According to ωB97M-V/SMD//B3LYP-D4, the aqueous cleavage of the Ga-O bond of Ga(OH)2(H2O)-OGa(OH)2(H2O) (a cluster model of Ga2O3) by oxalic acid (3 additional explicit water molecules, 1 M etchant, pathway in which the metal first binds the incoming group) (remark: this method missed its lab check; the change with temperature is unreliable; the metal has fewer neighbors than in many solids, so may react far more easily than its film; the metal may hold too few waters; ωB97M-V's barriers on metals are below measured ones; forms with a further bridge, which can be much lower, were left out) has a largest free energy barrier at 80 °C measured from the reactants or any preceding minimum of 61.4 kJ/mol and a common logarithm of the transition-state theory (TST) rate per bond per second in 1 molar etchant at 80 °C of 3.8. At the ωB97M-V/SMD//B3LYP-D4 level, the oxidation of the Si–Ge bond in the SiGe cluster model SiH(GeH<sub>3</sub>)<sub>2</sub>-GeH<sub>3</sub> by HO<sub>2</sub>⁻ in water (explicit solvation by 3 extra waters, 1 molar etchant, oxidation in more than one elementary step) (remark: this method missed its lab check; the change with temperature is unreliable; ωB97M-V's barriers for Ge and SiGe are far above those from measured etch rates) shows a largest free energy barrier at 80 °C measured from the reactants or any preceding minimum of 72.3 kJ/mol and a common logarithm of the transition-state theory (TST) rate per bond per second in 1 molar etchant at 80 °C of 2.2. According to ωB97M-V/SMD//B3LYP-D4, the aqueous oxidation of the Si-H bond of Si(SiH3)3-H (a cluster model of silicon) by HOCl (3 further explicit waters, etchant at 1 mol/L, one-step oxidation) (remark: this method missed its lab check; the change with temperature is unreliable; B3LYP-D4 and ωB97M-V disagree, so the saddle may be misplaced) has a largest free energy barrier at 80 °C measured from the reactants or any preceding minimum of 156.2 kJ/mol and a common logarithm of the transition-state theory (TST) rate per bond per second in 1 molar etchant at 80 °C of -10.2. At the ωB97M-V/SMD//B3LYP-D4 level, the aqueous cleavage of the Si-As bond of Si(OH)3-AsH2 (a cluster model of arsenic-doped silicon) by HF (3 added explicit waters, c(etchant) = 1 mol/L, along the associative path) (remark: this method missed its lab check; the change with temperature is unreliable) shows a largest free energy barrier at 80 °C measured from the reactants or any preceding minimum of 69.0 kJ/mol and a common logarithm of the transition-state theory (TST) rate per bond per second in 1 molar etchant at 80 °C of 2.7. At the ωB97M-V/SMD//B3LYP-D4 level, the aqueous cleavage of the Si-C bond of Si(OH)3-CH(SiH3)2 (a cluster model of SiC or SiCO) by HF (3 further explicit waters, etchant at 1 mol/L, associative path) (remark: this method missed its lab check; the change with temperature is unreliable) shows a largest free energy barrier at 80 °C measured from the reactants or any preceding minimum of 145.4 kJ/mol and a common logarithm of the transition-state theory (TST) rate per bond per second in 1 molar etchant at 80 °C of -8.6. At the ωB97M-V/SMD//B3LYP-D4 level, the hydrolysis of the B–F bond in [BF<sub>3</sub>–F]⁻ by H2O in aqueous solution (extra explicit H2O: 3, medium: pure water, mechanism: direct with no adduct) (remark: this method missed its lab check; the change with temperature is unreliable) shows a largest free energy barrier at 80 °C measured from the reactants or any preceding minimum of 137.5 kJ/mol, a log10(k<sub>Eyring</sub>/s⁻¹) per bond at 80 °C in pure water of -7.5, a largest free energy barrier at 160 °C measured from the reactants or any preceding minimum of 145.0 kJ/mol and a log10(k<sub>Eyring</sub>/s⁻¹) per bond at 160 °C in pure water of -4.5. At the ωB97M-V/SMD//B3LYP-D4 level, the aqueous cleavage of the Ge-Si bond of GeH(SiH3)(OH)-SiH3 (a cluster model of SiGe) by HF (3 further explicit waters, etchant at 1 mol/L, associative path) (remark: this method missed its lab check; the change with temperature is unreliable; ωB97M-V's barriers for Ge and SiGe are far above those from measured etch rates) shows a largest free energy barrier at 80 °C measured from the reactants or any preceding minimum of 165.9 kJ/mol and a common logarithm of the transition-state theory (TST) rate per bond per second in 1 molar etchant at 80 °C of -11.7. At the ωB97M-V/SMD//B3LYP-D4 level, the aqueous oxidation of the Si-H bond of SiH(SiH3)2-H (a cluster model of silicon) by H2O2 with NH3 (3 more explicit waters, c(etchant) = 1 mol/L, etchant preassembled, oxidation in multiple steps) (remark: this method missed its lab check; the change with temperature is unreliable) shows a largest free energy barrier at 80 °C measured from the reactants or any preceding minimum of 122.8 kJ/mol and a log10 of the per-bond transition state theory rate in s⁻¹ at 80 °C with 1 M preformed etchant complex of -5.3. According to ωB97M-V/SMD//B3LYP-D4, the Si–O bond-breaking step in the wet etching of SiO<sub>2</sub> (modeled by the Si(OSiH<sub>3</sub>)<sub>2</sub>F-OSiH<sub>3</sub> cluster) by aqueous HO<sub>2</sub>⁻ with retention of the etchant's O–O bond (3 added explicit waters, c(etchant) = 1 mol/L, along the associative path) (remark: this method missed its lab check; the change with temperature is unreliable) has an overall free-energy barrier ΔG‡ (80 °C, largest climb from the reactants or any earlier minimum, even an off-pathway one) of 70.1 kJ/mol and a common logarithm of the transition-state theory (TST) rate per bond per second in 1 molar etchant at 80 °C of 2.5. At the ωB97M-V/SMD//B3LYP-D4 level, Si–O bond cleavage by HF in the low-k organosilicate cluster model Si(CH<sub>3</sub>)<sub>2</sub>(OH)-OH in aqueous solution (3 added explicit waters, c(etchant) = 1 mol/L, along the associative path) (remark: this method missed its lab check; the change with temperature is unreliable) shows a largest free energy barrier at 80 °C measured from the reactants or any preceding minimum of 97.5 kJ/mol and a common logarithm of the transition-state theory (TST) rate per bond per second in 1 molar etchant at 80 °C of -1.6. At the ωB97M-V/SMD//B3LYP-D4 level, Si-N bond scission by aqueous HF in SiF₃-NHSi(OH)₃ (a model cluster for Si3N4) (plus 3 explicit H2O, etchant conc. 1 M, proceeding associatively) (remark: this method missed its lab check; the change with temperature is unreliable; ωB97M-V's Si-N barriers are far below those from measured etch rates) shows a largest free energy barrier at 80 °C measured from the reactants or any preceding minimum of 38.7 kJ/mol and a common logarithm of the transition-state theory (TST) rate per bond per second in 1 molar etchant at 80 °C of 7.1. At the ωB97M-V/SMD//B3LYP-D4 level, the aqueous cleavage of the Ge-O bond of Ge(OGeH3)(OH)2-OGeH3 (a cluster model of GeO2) by HF (3 further explicit waters, etchant at 1 mol/L, associative path) (remark: this method missed its lab check; the change with temperature is unreliable) shows a largest free energy barrier at 80 °C measured from the reactants or any preceding minimum of 53.9 kJ/mol and a common logarithm of the transition-state theory (TST) rate per bond per second in 1 molar etchant at 80 °C of 4.9. At the ωB97M-V/SMD//B3LYP-D4 level, the aqueous cleavage of the Si-O bond of Si(CH3)2-O in the ring Si(CH3)2O(SiH2O)2 (a cluster model of a low-k organosilicate) by F⁻ (3 added explicit waters, c(etchant) = 1 mol/L, along the associative path) (remark: this method missed its lab check; the change with temperature is unreliable) shows a largest free energy barrier at 80 °C measured from the reactants or any preceding minimum of 75.4 kJ/mol and a common logarithm of the transition-state theory (TST) rate per bond per second in 1 molar etchant at 80 °C of 1.7. At the ωB97M-V/SMD//B3LYP-D4 level, Si–O bond cleavage in Si(OSiH<sub>3</sub>)(OH)<sub>2</sub>-OSiH<sub>3</sub> (a cluster model of SiO<sub>2</sub>) by aqueous F⁻ in the presence of NH<sub>4</sub>⁺ (associative route in 1 M pre-associated etchant with 3 extra explicit solvent waters) (remark: this method missed its lab check; the change with temperature is unreliable) shows a largest free energy barrier at 80 °C measured from the reactants or any preceding minimum of 76.7 kJ/mol and a log10 of the per-bond transition state theory rate in s⁻¹ at 80 °C with 1 M preformed etchant complex of 1.5. According to ωB97M-V/SMD//B3LYP-D4, the rupture of the Si–N linkage of Si(NH<sub>2</sub>)<sub>2</sub>(OH)-NHSiH<sub>3</sub>, a molecular model of silicon nitride, by HF together with acetic acid in aqueous medium (associative route in 1 M pre-associated etchant with 3 extra explicit solvent waters) (remark: this method missed its lab check; the change with temperature is unreliable; probably overstates the barrier, as another protonated group would leave first; a lower path may exist; ωB97M-V's Si-N barriers are far below those from measured etch rates) has an overall free-energy barrier ΔG‡ (80 °C, largest climb from the reactants or any earlier minimum, even an off-pathway one) of 72.8 kJ/mol and a log10 of the per-bond transition state theory rate in s⁻¹ at 80 °C with 1 M preformed etchant complex of 2.1. According to ωB97M-V/SMD//B3LYP-D4, the aqueous cleavage of the Si-C bond of Si(OH)3-CH2Cl (a cluster model of a low-k film, as made or after a plasma) by OH⁻ (3 added explicit waters, c(etchant) = 1 mol/L, along the associative path) (remark: this method missed its lab check; the change with temperature is unreliable) has a largest free energy barrier at 80 °C measured from the reactants or any preceding minimum of 92.8 kJ/mol and a common logarithm of the transition-state theory (TST) rate per bond per second in 1 molar etchant at 80 °C of -0.9.